We ran PBEsol on Fe substituting for Cu in Cu (Fm-3m) (1 in 27) and found that its electronic DOS in a window of about ±0.4 eV centered on the Fermi energy is 0.477 states/eV per atom.